Computed values

D019 MoIr3 by TM (remark: doubtful: it includes the strain energy of another functional's geometry) => E_f -0.33 eV per atom
trigonal AgInSeS in P3m1, (3+3) SL by PET-OMat-S (machine-learned potential) => E_f -0.34 eV per atom
monoclinic Re2AlGaSi2 in P21/m, (2+2) SL by hybrid DFT (HSE06) => E_f -0.54 eV per atom
rhombohedral VCo2Si3 in R3m by DFT (PBEsol) => E_f -0.55 eV per atom
hexagonal Sr2AgPdAu8 in P-6m2, (1+1) SL by MS-B86bl (remark: doubtful: it includes the strain energy of another functional's geometry) => E_f -0.48 eV per atom
monoclinic HfZrInN in P2/c, (2+2) SL by MACE-MPA-0 (machine-learned potential) => E_f -1.06 eV per atom
monoclinic CdTeSe2 in C2/m by DFT (r2SCAN) => E_f -0.28 eV per atom
CuAsSe in Pnma by DFT (r2SCAN) => E_f -0.18 eV per atom